Computed values

Cs3KMo2S8 (#164) | r2SCAN+rVV10 | enthalpy of formation: -1.12 eV/atom
Nb4SnB2As (#187) | DFT (r2SCAN) | Nb 4d projected DOS at the Fermi level (states/eV per Nb atom): 0.59 | Sn 5s projected DOS at the Fermi level (states/eV per Sn atom): 0.027 | Sn 5p projected DOS at the Fermi level (states/eV per Sn atom): 0.23 | B 2p projected DOS at the Fermi level (states/eV per B atom): 0.063 | As 4s projected DOS at the Fermi level (states/eV per As atom): 0.010 | As 4p projected DOS at the Fermi level (states/eV per As atom): 0.071